First-principles data

## In₂CuSc (space group I4/mmm)
r2SCAN+rVV10 results
density: 7.34 g/cc
E_compound − E_competing phases: 11 meV per atom
cohesive energy: 3.80 eV atom⁻¹
density of states at the Fermi level: 0.28 per eV per atom

## Ga₂MoTi₃ (space group P-3m1)
r2SCAN results
density: 6.75 g/cc
E_compound − E_competing phases: -45 meV per atom
cohesive energy: 4.73 eV atom⁻¹
density of states at the Fermi level: 0.44 per eV per atom

## half-Heusler MnNiSb (space group F-43m)
r2SCAN results
density: 7.65 g/cc
E_compound − E_competing phases: -120 meV per atom
cohesive energy: 3.86 eV atom⁻¹
density of states at the Fermi level: 0.29 per eV per atom
experiment: density 7530 kg/m³ (C1_b half-Heusler)

## marcasite-type ruthenium diarsenide (space group Pnnm)
r2SCAN+rVV10 results
density: 8.31 g/cc
E_compound − E_competing phases: -143 meV per atom
cohesive energy: 4.74 eV atom⁻¹
experiment: density 8.25 g/cm³ (anduoite (marcasite type))

## Li4CdO3 (space group R-3m)
r2SCAN results
density: 4.20 g/cc
E_compound − E_competing phases: 1 meV per atom
cohesive energy: 3.79 eV atom⁻¹

## rock-salt ScN (space group Fm-3m)
r2SCAN+rVV10 results
density: 4.33 g/cc
E_compound − E_competing phases: -289 meV per atom
cohesive energy: 6.76 eV atom⁻¹
experiment: density 4.21 g/cm³ (B1), cohesive energy 6.7 eV per atom (rock-salt)

## Cd₂PdMg₂ (space group I4/mmm)
r2SCAN results
density: 6.73 g/cc
E_compound − E_competing phases: 0 meV per atom
cohesive energy: 2.29 eV atom⁻¹
density of states at the Fermi level: 0.26 per eV per atom

## Y12Co5Hg (space group Immm)
r2SCAN results
density: 5.85 g/cc
E_compound − E_competing phases: 2 meV per atom
cohesive energy: 4.23 eV atom⁻¹
density of states at the Fermi level: 0.73 per eV per atom

## ordered Sr₀.₈Ca₀.₂O (space group I4/m)
r2SCAN results
density: 4.74 g/cc
E_compound − E_competing phases: 20 meV per atom
cohesive energy: 5.34 eV atom⁻¹

## Hf₅Te (space group C2/m)
r2SCAN results
density: 12.79 g/cc
E_compound − E_competing phases: 161 meV per atom
cohesive energy: 5.81 eV atom⁻¹
density of states at the Fermi level: 1.07 per eV per atom

## Zr₃ScN₂ (space group P6₃/mmc)
r2SCAN results
density: 5.93 g/cc
E_compound − E_competing phases: 125 meV per atom
cohesive energy: 6.41 eV atom⁻¹

## RbMgAuS2 (space group Cmme)
r2SCAN results
density: 4.77 g/cc
E_compound − E_competing phases: 12 meV per atom
cohesive energy: 3.55 eV atom⁻¹

## LaP₇ (space group P2₁/c)
r2SCAN+rVV10 results
density: 3.63 g/cc
E_compound − E_competing phases: -16 meV per atom
cohesive energy: 4.17 eV atom⁻¹
experiment: density 3.67 g/cm³ (single crystal, X-ray diffraction)

## Ta₃₂Sr₇RaO₈₈ (space group P312)
r2SCAN results
density: 7.91 g/cc
E_compound − E_competing phases: 5 meV per atom
cohesive energy: 7.26 eV atom⁻¹

## zinc tungsten oxide (space group C2/m)
r2SCAN results
density: 6.41 g/cc
E_compound − E_competing phases: 67 meV per atom
cohesive energy: 5.52 eV atom⁻¹
experiment: ZnWO4 (sanmartinite, P2/c): density 7.872 g/cm³ (X-ray density)

## Os₂Bi₂O₇ pyrochlore, non-spin-polarized
r2SCAN results
density: 10.90 g/cc
cohesive energy: 4.83 eV atom⁻¹
density of states at the Fermi level: 0.259 per eV per atom